DFT results

r²SCAN+rVV10 with HSE06 band edges predicts that MnF2(100) covered by cubic ZnS(110) has a ΔEv (film relative to the substrate) of 0.630 eV and a ΔEc (film relative to the substrate) of -0.783 eV.
r²SCAN+rVV10 gives a RuAl(110) coating on Y2O3(110) (remark: this method failed a lab check: a work of adhesion's change between two substrates) a reversible work per unit area to separate the interface into two free surfaces of 1.36 J m⁻², an effective work of adhesion min(W_sep, 2γ_metal) of 1.36 J m⁻² and a Young's contact angle of 120 deg.